DFT results

MACE-MPA-0 (machine-learned potential) gives the magnesium tantalum oxide Mg2Ta2O7 [#12] (remark: without LO-TO splitting) a highest phonon wavenumber at q = 0 (without LO–TO splitting) of 894 cm^-1.

PET-OMat-S (machine-learned potential) gives Al7N2P4As [R3m] (on the lattice of Ga7N2P4As) (remark: without LO-TO splitting) a highest phonon wavenumber at q = 0 (without LO–TO splitting) of 683 cm^-1.

PET-OMAD-S (machine-learned potential) predicts that Ga2AsSb [#8] (remark: without LO-TO splitting) has a highest phonon wavenumber at q = 0 (without LO–TO splitting) of 248 cm^-1.

HSE12 gives intermetallic PdAl2 [#225] (under +4.5% shear between [110] and [001]) (remark: without LO-TO splitting) a highest phonon wavenumber at q = 0 (without LO–TO splitting) of 282 cm^-1.

MACE-MPA-0 (machine-learned potential) gives intermetallic MgNi2Al [#123] (remark: without LO-TO splitting) a highest phonon wavenumber at q = 0 (without LO–TO splitting) of 301 cm^-1.

PBEsol predicts that Ti4AsN2S [#187] (remark: without LO-TO splitting) has a highest phonon wavenumber at q = 0 (without LO–TO splitting) of 584 cm^-1.

r2SCAN predicts that silver aluminum disulfide [#33] (at 4 GPa) (remark: without LO-TO splitting) has a highest phonon wavenumber at q = 0 (without LO–TO splitting) of 488 cm^-1.

r2SCAN predicts that the silver copper chloride AgCu2Cl4 [#82] (remark: without LO-TO splitting) has a highest phonon wavenumber at q = 0 (without LO–TO splitting) of 272 cm^-1.

PBEsol predicts that Fe2Mn4GeSi [#115] (at 4 GPa) (remark: doubtful; without LO-TO splitting) has a highest phonon wavenumber at q = 0 (without LO–TO splitting) of 378 cm^-1.

PBEsol predicts that GaAlAs2 [P21/m] (remark: without LO-TO splitting) has a highest phonon wavenumber at q = 0 (without LO–TO splitting) of 355 cm^-1.

r2SCAN gives the lithium cadmium tin sulfide Li2CdSnS4 [#121] (+3% equibiaxial strain in (001), other strain components zero) (remark: without LO-TO splitting) a highest phonon wavenumber at q = 0 (without LO–TO splitting) of 330 cm^-1.

r2SCAN gives Al3GaPAs3 [#8] (ε_biax = -1.5% in the (010) plane) (remark: without LO-TO splitting) a highest phonon wavenumber at q = 0 (without LO–TO splitting) of 433 cm^-1.